orthorhombic MnCo3B2 [No. 42] by r²SCAN → density 7.904 g/cm³, mean distance to the nearest neighbour 2.125 Å, lattice constant a 4.190 Å, lattice constant b 7.174 Å, lattice constant c 7.083 Å, mean distance from Mn to its 15 nearest neighbours 2.482 Å
tetragonal BaGa2Ge2 [No. 139] by GGA-PBEsol → density 6.172 g/cm³, mean distance to the nearest neighbour 2.804 Å, lattice constant a 4.454 Å, lattice constant c 11.45 Å, mean distance from the Ga site to its 4 nearest neighbours 2.639 Å
monoclinic MgZn4HgSe4Te2 [No. 8] by r²SCAN → density 5.568 g/cm³, mean distance to the nearest neighbour 2.514 Å, lattice constant a 7.287 Å, lattice constant b 12.56 Å, lattice constant c 6.892 Å, β of the conventional cell 90.15 °
orthorhombic Ba2CuAgGe6 [No. 38] by r²SCAN → density 6.620 g/cm³, mean distance to the nearest neighbour 2.724 Å, lattice constant a 6.515 Å, lattice constant b 6.542 Å, lattice constant c 10.38 Å, mean distance from Cu to its 5 nearest neighbours 2.510 Å
monoclinic Tl2ICl [No. 6] by r2SCAN+rVV10 → density 6.868 g/cm³, mean distance to the nearest neighbour 3.109 Å, mean distance from I to its 7 nearest neighbours 3.440 Å, mean distance from Cl to its 7 nearest neighbours 3.477 Å
trigonal TiTa2SiC4 [No. 156] by r²SCAN → density 7.848 g/cm³, mean distance to the nearest neighbour 2.003 Å, lattice constant a 3.282 Å, lattice constant c 11.02 Å, mean distance from the Ta site to its 4 nearest neighbours 2.070 Å
cubic Sn3InO [No. 221], (001) biaxial strain, ε = +1% by r²SCAN → density 6.930 g/cm³, mean distance to the nearest neighbour 2.638 Å, shortest distance from Sn to its first shell of neighbours 2.415 Å, longest distance from Sn to its first shell of neighbours 2.458 Å, strain normal to the (001) plane -0.779 %
orthorhombic In3P2As [No. 44] by GGA-PBEsol → density 5.076 g/cm³, mean distance to the nearest neighbour 2.557 Å, lattice constant a 4.205 Å, lattice constant b 12.61 Å, lattice constant c 5.939 Å, mean distance from the In site to its 4 nearest neighbours 2.574 Å